* Li4Ba3Bi4 [Immm]: G₀W₀@r²SCAN quasiparticle band narrowing at the Fermi energy (G₀W₀ on top of r²SCAN) -12 %, occupied band width W_occ (G0W0 starting from r²SCAN) 3.47 eV, quasiparticle residue Z_F at the Fermi surface in G₀W₀ starting from r2SCAN 0.684
* cadmium oxide (CdO) [Pm-3m]: G₀W₀@r²SCAN quasiparticle band narrowing at the Fermi energy (G₀W₀ on top of r²SCAN) -9 %, occupied band width W_occ (G0W0 starting from r²SCAN) 4.91 eV, quasiparticle residue Z_F at the Fermi surface in G₀W₀ starting from r2SCAN 0.611
* Chevrel LiMo6Se8: G₀W₀@r²SCAN quasiparticle band narrowing at the Fermi energy (G₀W₀ on top of r²SCAN) 2 %, occupied band width W_occ (G0W0 starting from r²SCAN) 5.72 eV, quasiparticle residue Z_F at the Fermi surface in G₀W₀ starting from r2SCAN 0.659
* In3Se4 [R-3m]: G₀W₀@r²SCAN quasiparticle band narrowing at the Fermi energy (G₀W₀ on top of r²SCAN) -4 %, occupied band width W_occ (G0W0 starting from r²SCAN) 7.52 eV, quasiparticle residue Z_F at the Fermi surface in G₀W₀ starting from r2SCAN 0.701